Computed values

Compound, Symmetry, Theory, Remark, Result
monoclinic Ba2ZnO3, C2/c, r2SCAN with spin–orbit coupling, -, r2SCAN gap with the coupling 3.44 eV
monoclinic HfTiPd4, C2/m, r²SCAN, -, nearest neighbours (Hf–Pd) 2.73 Å; nearest neighbours (Ti–Pd) 2.73 Å
orthorhombic Ra2Cd(PO4)(P2O7), Imm2, r2SCAN shifted to the HSE06 gap, -, refractive index at long wavelengths 1.76; electronic permittivity 3.08; refractive index at 589 nm 1.47; birefringence at long wavelengths 0.083; birefringence at 589 nm 0.350; onset of direct absorption at 1 per μm 1.81 eV
monoclinic CsAcHfS4, P2_1/m, r2SCAN+rVV10, -, mean Bader basin volume (Cs) 40.0 Å³; mean Bader basin volume (Ac) 25.2 Å³; mean Bader basin volume (Hf) 14.4 Å³; mean Bader basin volume (S) 36.2 Å³
Y5NbN6, C2/m, r²SCAN, -, states at the Fermi level per eV per atom of its element (Y 4d) 0.23; states at the Fermi level per eV per atom of its element (Nb 4d) 0.94; states at the Fermi level per eV per atom of its element (N 2p) 0.094
rhombohedral CsRb2Mn3Cl9, R-3m, r2SCAN+U+rVV10, -, volume 26.5 Å³/atom
hexagonal ScRuSb, P-62m, r²SCAN, -, mean Bader basin volume (Sc) 11.2 Å³; mean Bader basin volume (Ru) 20.9 Å³; mean Bader basin volume (Sb) 24.2 Å³
tetragonal Ni12Pt3Al, P4/mmm, r²SCAN, -, net moment 0.57 μB/atom
orthorhombic Cu2In3Ga9, Immm, r²SCAN, -, colour CIELAB (L*) 93; colour CIELAB (a*) 0.00; colour CIELAB (b*) 0.00; colour CIELAB (C*) 0.00
monoclinic Rb3Y2NpTe6, C2/m, r2SCAN+rVV10, -, hole mass (at 4° from a) 0.50 m_e; hole mass (along b) 0.96 m_e; hole mass (at 4° from the normal to the ab plane) 3.4 m_e
Zr4NiZn3, P4/mmm, r²SCAN, -, "electrons per atom (filled shells, Zr 4d) 3.4; band centre from the Fermi level (filled shells, Zr 4d) -1.86 eV; electrons per atom (filled shells, Ni 3d) 8.8; band centre from the Fermi level (filled shells, Ni 3d) -2.27 eV; electrons per atom (filled shells, Zn 3d) 9.9; band centre from the Fermi level (filled shells, Zn 3d) -7.32 eV"
orthorhombic CsAuSe, Cmcm, r2SCAN+rVV10, -, nearest neighbours (Au–Se) 2.43 Å; nearest neighbours (Cs–Se) 3.60 Å
hexagonal Rb3Sc2Br9, P6_3/mmc, r2SCAN+rVV10, -, mean Bader charge (Rb) 0.88 e; mean Bader charge (Sc) 1.89 e; mean Bader charge (Br) -0.71 e
ScZrTi2N4, P2/m, r²SCAN, -, energy of formation -1.98 eV/atom
hexagonal PaCoAl, P-62m, r²SCAN, -, unscreened plasma energy of free electrons 2.57 eV; least unscreened plasma energy over polarisations 2.01 eV; lowest plasmon 16.26 eV; sunlight absorbed by an opaque piece 41 %; daylight through a 10 nm film 14 %; width of hyperbolic range 0.00 eV
orthorhombic Ba2CaAlSi2, Ibam, r²SCAN, -, plasma frequency 1.79 eV; rms Fermi velocity 2.84 ×10⁵ m/s; resistivity times mean free path 46.9 ×10⁻¹⁶ Ω m²; lowest plasma frequency 1.45 eV; highest plasma frequency 2.03 eV; resistivity times mean free path along best axis 38.3 ×10⁻¹⁶ Ω m²
cubic Ba4P2S, Fd-3m, r2SCAN+rVV10, -, shear modulus 5.3 GPa; Young's modulus 14.9 GPa; Poisson ratio 0.42; density 3.65 g/cm³; hydrostatic bulk modulus 30.3 GPa; universal anisotropy index 3.9
monoclinic La4Ni2Al5, P2/m, r²SCAN, "metallic, and in good metals electrons carry most of the heat", bulk over shear modulus 3.35; longitudinal sound speed 3.99 km/s; transverse sound speed 1.84 km/s; mean sound speed 2.08 km/s; Debye temperature 215 K; minimum lattice thermal conductivity 0.52 W/(m K)
monoclinic Ba4SrAu4, C2/m, r²SCAN, -, resistivity times mean free path along worst axis 33.1 ×10⁻¹⁶ Ω m²
cubic TiNbMoAl, F-43m, r²SCAN, -, absorption of a small sphere in water (400 to 700 nm) 9.8 μm²/μm³; absorption of a small sphere in water (700 to 1350 nm) 3.8 μm²/μm³
cubic Sr2NiHfO6, Fm-3m, r2SCAN+U shifted to the HSE06 gap, -, refractive index at long wavelengths 2.43; electronic permittivity 5.92; refractive index at 589 nm 2.71; onset of direct absorption at 1 per μm 2.74 eV; calculated onset above band gap 0.44 eV; onset of direct absorption at 10 per μm 2.80 eV
HfTi3C2S2, P3m1, r²SCAN, "metallic, and in good metals electrons carry most of the heat", bulk over shear modulus 1.31; longitudinal sound speed 7.54 km/s; transverse sound speed 4.64 km/s; mean sound speed 5.12 km/s; Debye temperature 646 K; minimum lattice thermal conductivity 1.7 W/(m K)
tetragonal CsGe, I4_1/acd, r²SCAN, -, mean Bader charge (Cs) 0.69 e; mean Bader charge (Ge) -0.69 e
Fr2MoF6, I4/mmm, r2SCAN+U, -, field gradient Vzz (Fr) 2.88 ×10²¹ V/m²; field gradient's asymmetry (Fr) 0.00; field gradient Vzz (Mo) -15.5 ×10²¹ V/m²; field gradient's asymmetry (Mo) 0.00; quadrupole coupling size (Mo) 8.25 MHz; highest NQR line (Mo) 2.47 MHz